Simulation summary

According to CCSD(T)//ωB97X-D3(BJ), the gas-phase dissociative electron attachment e⁻ + Te(SiMe3)F → Te(SiMe3) + F⁻ (remark: not checked against measurements) has a thermochemical reaction threshold ΔE(0 K) of 0.10 eV.

According to ωB97M-V//ωB97X-D3(BJ), the gas-phase ion-pair formation e⁻ + GaFCl → GaF⁺ + Cl⁻ + e⁻ (remark: not checked against measurements) has a thermochemical reaction threshold ΔE(0 K) of 8.83 eV.

According to CCSD(T)//ωB97X-D3(BJ), the gas-phase dissociative ionization e⁻ + SiMe2(SiMe3) → SiMe2 + SiMe3⁺ + 2 e⁻ (remark: not checked against measurements) has a thermochemical reaction threshold ΔE(0 K) of 8.61 eV.

At the ωB97M-V//ωB97X-D3(BJ) level, the gas-phase dissociative ionization e⁻ + In(CH2SiMe3)Cl2 → In(CH2SiMe3)Cl⁺ + Cl + 2 e⁻ (remark: not checked against measurements) shows a thermochemical reaction threshold ΔE(0 K) of 10.56 eV.

At the ωB97M-V//ωB97X-D3(BJ) level, the gas-phase dissociative electron attachment e⁻ + C2H3 → CH2 + CH⁻ (parent molecule: vinyl radical) (remark: not checked against measurements) shows a thermochemical reaction threshold ΔE(0 K) of 5.81 eV.

According to B2GP-PLYP-D3(BJ)//ωB97X-D3(BJ), the gas-phase dissociative electron attachment e⁻ + ZrCpBr → ZrCp⁻ + Br (remark: not checked against measurements) has a thermochemical reaction threshold ΔE(0 K) of 4.47 eV.

According to PBE0-D3(BJ)//ωB97X-D3(BJ), the gas-phase dissociative electron attachment e⁻ + SnHF2 → SnHF + F⁻ (remark: not checked against measurements) has a thermochemical reaction threshold ΔE(0 K) of 0.25 eV.

At the B2GP-PLYP-D3(BJ)//ωB97X-D3(BJ) level, the gas-phase dissociative ionization e⁻ + GaH2Et → GaHEt⁺ + H + 2 e⁻ (remark: not checked against measurements) shows a thermochemical reaction threshold ΔE(0 K) of 9.61 eV.

At the r2SCAN-D4//ωB97X-D3(BJ) level, the formation of the ReO⁺/F⁻ ion pair in electron collisions with free ReOF molecules (remark: not checked against measurements; a ground state's spin is unsure) shows a thermochemical reaction threshold ΔE(0 K) of 11.14 eV.

At the PBE0-D3(BJ)//ωB97X-D3(BJ) level, the gas-phase dissociative electron attachment e⁻ + tBuNHNH2 → CH3C(CH2)(CH3)NHNH2⁻ + H (parent molecule: tert-butylhydrazine) (remark: not checked against measurements) shows a thermochemical reaction threshold ΔE(0 K) of 3.67 eV.

At the CCSD(T)//ωB97X-D3(BJ) level, the gas-phase dissociative ionization e⁻ + YCl3(CO) → YCl3⁺ + CO + 2 e⁻ (remark: not checked against measurements) shows a thermochemical reaction threshold ΔE(0 K) of 11.33 eV.

At the CCSD(T)//ωB97X-D3(BJ) level, the gas-phase dissociative ionization e⁻ + AlMe2(PH3) → AlMe2⁺ + PH3 + 2 e⁻ (remark: not checked against measurements) shows a thermochemical reaction threshold ΔE(0 K) of 6.57 eV.

According to B2GP-PLYP-D3(BJ)//ωB97X-D3(BJ), the gas-phase DEA reaction BH3 + e⁻ → BH2⁻ + H (remark: not checked against measurements; a ground state's spin is unsure) has a thermochemical reaction threshold ΔE(0 K) of 4.26 eV.

According to r2SCAN-D4//ωB97X-D3(BJ), the gas-phase ion-pair formation e⁻ + CMe → C⁻ + CH3⁺ + e⁻ (remark: not checked against measurements) has a thermochemical reaction threshold ΔE(0 K) of 12.31 eV.

At the B2GP-PLYP-D3(BJ)//ωB97X-D3(BJ) level, the gas-phase dissociative electron attachment e⁻ + ZnMe(OSiH3) → ZnMe⁻ + SiH3O (remark: not checked against measurements) shows a thermochemical reaction threshold ΔE(0 K) of 3.99 eV.

At the ωB97M-V//ωB97X-D3(BJ) level, gas-phase OH⁺ formation via e⁻ + AlF(OH)2 → AlF(OH) + OH⁺ + 2e⁻ (remark: not checked against measurements) shows a thermochemical reaction threshold ΔE(0 K) of 18.50 eV.

According to r2SCAN-D4//ωB97X-D3(BJ), the gas-phase dissociative electron attachment e⁻ + Ti(NCO)4 → Ti(NCO)3 + NCO⁻ (remark: not checked against measurements) has a thermochemical reaction threshold ΔE(0 K) of 1.01 eV.

According to PBE0-D3(BJ)//ωB97X-D3(BJ), the gas-phase dissociative ionization e⁻ + BF3(py) → BF2(py)⁺ + F + 2 e⁻ (py: pyridine) (remark: not checked against measurements) has a thermochemical reaction threshold ΔE(0 K) of 11.61 eV.

At the PBE0-D3(BJ)//ωB97X-D3(BJ) level, dissociative ionization of gaseous TeOF4 into TeOF3 + F⁺ + 2 e⁻ by electron impact (remark: not checked against measurements) shows a thermochemical reaction threshold ΔE(0 K) of 20.38 eV.

At the r2SCAN-D4//ωB97X-D3(BJ) level, dissociative electron attachment to gas-phase Sb(CF3)2 producing Sb(CF3)⁻ and CF3 (remark: not checked against measurements) shows a thermochemical reaction threshold ΔE(0 K) of 0.26 eV.

At the r2SCAN-D4//ωB97X-D3(BJ) level, the gas-phase dissociative ionization e⁻ + YH(vinyl)2 → YH(vinyl) + C2H3⁺ + 2 e⁻ (remark: not checked against measurements) shows a thermochemical reaction threshold ΔE(0 K) of 12.06 eV.

According to ωB97M-V//ωB97X-D3(BJ), the formation of the N2⁺/O⁻ ion pair in electron collisions with free N2O molecules (parent molecule: nitrous oxide) (remark: not checked against measurements; unsure, as CCSD(T) disagrees) has a thermochemical reaction threshold ΔE(0 K) of 16.11 eV.

According to B2GP-PLYP-D3(BJ)//ωB97X-D3(BJ), the gas-phase dissociative electron attachment e⁻ + Si(OH)(OMe)3 → Si(OMe)3⁻ + OH (remark: not checked against measurements) has a thermochemical reaction threshold ΔE(0 K) of 4.54 eV.

At the CCSD(T)//ωB97X-D3(BJ) level, Cl⁻ production by DEA to gas-phase TiFCl2 with TiFCl as the neutral fragment (remark: not checked against measurements) shows a thermochemical reaction threshold ΔE(0 K) of 1.25 eV.

According to ωB97M-V//ωB97X-D3(BJ), the gas-phase dissociative ionization e⁻ + RhCp(NCMe) → Rh(NCMe) + Cp⁺ + 2 e⁻ (NCMe: acetonitrile) (remark: not checked against measurements) has a thermochemical reaction threshold ΔE(0 K) of 11.33 eV.

At the CCSD(T)//ωB97X-D3(BJ) level, the gas-phase dissociative electron attachment e⁻ + POBr → PO⁻ + Br (remark: not checked against measurements) shows a thermochemical reaction threshold ΔE(0 K) of 1.95 eV.

According to CCSD(T)//ωB97X-D3(BJ), OH⁻ formation from gaseous AlCl2(OH) by electron-induced ion-pair dissociation, leaving AlCl2⁺ (remark: not checked against measurements) has a thermochemical reaction threshold ΔE(0 K) of 11.52 eV.

At the CCSD(T)//ωB97X-D3(BJ) level, the gas-phase dissociative ionization e⁻ + InMe(OMe)2 → In(OMe)2 + CH3⁺ + 2 e⁻ (remark: not checked against measurements) shows a thermochemical reaction threshold ΔE(0 K) of 12.47 eV.

According to B2GP-PLYP-D3(BJ)//ωB97X-D3(BJ), the gas-phase dissociative electron attachment e⁻ + CH2SiH3 → SiH2CH2⁻ + H (parent molecule: silylmethyl radical) (remark: not checked against measurements) has a thermochemical reaction threshold ΔE(0 K) of 2.30 eV.

At the ωB97M-V//ωB97X-D3(BJ) level, the gas-phase DEA reaction RhHF2 + e⁻ → RhF2⁻ + H (remark: not checked against measurements) shows a thermochemical reaction threshold ΔE(0 K) of -0.52 eV.

At the r2SCAN-D4//ωB97X-D3(BJ) level, the gas-phase ion-pair formation e⁻ + GaH2Et → GaHEt⁺ + H⁻ + e⁻ (remark: not checked against measurements) shows a thermochemical reaction threshold ΔE(0 K) of 9.05 eV.

At the PBE0-D3(BJ)//ωB97X-D3(BJ) level, the gas-phase ion-pair formation e⁻ + GeH2(iBu) → GeH(iBu)⁺ + H⁻ + e⁻ (remark: not checked against measurements) shows a thermochemical reaction threshold ΔE(0 K) of 9.53 eV.